- monoclinic HfO₂, pair made of a calcium-for-hafnium substitution and a nitrogen-for-oxygen substitution, charge -2, spin 1/2, on the O site with 4 Hf at a mean 2.20 Å, about C1 symmetry, nucleus: O with 3 Hf at 2.04 to 2.17 Å, 2.77 Å from the atom with the most spin: DD-PBE0 on HSE06 geometries isotropic ¹⁷O hyperfine coupling a -9.20 MHz, axial ¹⁷O hyperfine coupling b (A∥ = a + 2b) -5.70 MHz, quadrupole coupling eQVzz/h of ¹⁷O -0.69 MHz, net spin on the atom (in its Voronoi cell) 0.033 electrons